V2CoRu in P4/mmm by r²SCAN → density of states within about 0.4 eV of the Fermi level 0.792 states/eV per atom, spin polarisation near the Fermi level 56.53 %, largest spin moment on one atom 1.544 μB
RhCoZnSn in F-43m by PBEsol+SOC → density of states within about 0.4 eV of the Fermi level 0.581 states/eV per atom, largest spin moment on one atom 0.203 μB, largest orbital moment on one atom, in size 0.014 μB
GeSiC in P1, point defect Sb_Ge (site 3 of 4), 1 in 8 by HSE06 → density of states within about 0.4 eV of the Fermi level 0.080 states/eV per atom
Zr8N2O in C2/m by HSE06 → density of states within about 0.4 eV of the Fermi level 0.434 states/eV per atom
Ag3Cu4 in I4/mmm by mBEEF → density of states within about 0.4 eV of the Fermi level 0.277 states/eV per atom
Sr3Pd4Sb4 in Pmmm, neutral point defect Sr_i, 33-atom cell by r²SCAN → density of states within about 0.4 eV of the Fermi level 0.287 states/eV per atom
Ca2Cu3ZnGe4 in P-4m2, neutral point defect V_Ca, 30-atom cell by HISS → density of states within about 0.4 eV of the Fermi level 0.287 states/eV per atom
La5GdPtMg2 in Amm2 by r²SCAN+SOC → density of states within about 0.4 eV of the Fermi level 1.006 states/eV per atom, largest spin moment on one atom 7.126 μB, largest orbital moment on one atom, in size 0.032 μB
Ti4V2C3N3 in P3m1 by r²SCAN+rVV10 → density of states within about 0.4 eV of the Fermi level 0.424 states/eV per atom
YPd4Au3 in Pmma, point defect Ag_Pd (site 1 of 2), 1 in 16 by r²SCAN → density of states within about 0.4 eV of the Fermi level 0.304 states/eV per atom
orthorhombic ruthenium diboride by r²SCAN → density of states within about 0.4 eV of the Fermi level 0.231 states/eV per atom
HfCrCo in Amm2, point defect Fe_Co (next to 2 Co, 4 Cr and 6 Hf), 1 in 12 by HSE12s (remark: doubtful: it relaxed to a cell whose proportions differ from the given one's by over 8%) → density of states within about 0.4 eV of the Fermi level 0.550 states/eV per atom
Zr10Ga6C in P-31m by HSE06 → density of states within about 0.4 eV of the Fermi level 0.578 states/eV per atom
Sn7Ge4Si in P3m1, neutral Sn vacancy (site 7 of 7), 36-atom cell by optB88-vdW → density of states within about 0.4 eV of the Fermi level 0.329 states/eV per atom
Sc8RuPtPd4Zn2 in C2/m by HISS → density of states within about 0.4 eV of the Fermi level 0.415 states/eV per atom
MgY4Ag5 in P4/mmm, neutral point defect V_Ag (site 3 of 3), 40-atom cell by r²SCAN+D3(BJ)-ATM → density of states within about 0.4 eV of the Fermi level 0.670 states/eV per atom
tistarite (dititanium trioxide) by N12-SX → density of states within about 0.4 eV of the Fermi level 0.106 states/eV per atom
Ca3Cu2Ni2As4 in P-3m1, neutral Ni vacancy, 33-atom cell by HSE06 → density of states within about 0.4 eV of the Fermi level 0.306 states/eV per atom
TiMoCN in P-3m1, Zr substituting for Ti (next to 6 N), 1 in 8 by r²SCAN → density of states within about 0.4 eV of the Fermi level 0.464 states/eV per atom
TaWRu6 in P4/mmm, neutral point defect B_i, 32-atom cell by r²SCAN → density of states within about 0.4 eV of the Fermi level 0.861 states/eV per atom
HfCu8In3 in P3m1 by TM → density of states within about 0.4 eV of the Fermi level 0.333 states/eV per atom
Ti2NbIn in Fm-3m by r²SCAN+rVV10 → density of states within about 0.4 eV of the Fermi level 0.899 states/eV per atom
La6GeBi2Te3 in C2/m, neutral Ge-on-Bi antisite, 36-atom cell by PBEsol → density of states within about 0.4 eV of the Fermi level 0.367 states/eV per atom
Zr3S3Se2Te in P3m1, P substituting for Se (site 2 of 2), 7.14% P by r²SCAN+D3(BJ) → density of states within about 0.4 eV of the Fermi level 0.166 states/eV per atom